First-principles data

With DFT-HSE06, we obtain for Mg_In in ordered In0.5Al0.5P (space group P-4m2, tetragonal) a nearest-neighbor Mg-P distance (charge state 0) of 2.48 Å, a Mg off-site displacement, q = 0 of 0.06 Å, a nearest-neighbor Mg-P distance (charge state -1) of 2.51 Å and a Mg off-site displacement, q = -1 of 0.01 Å.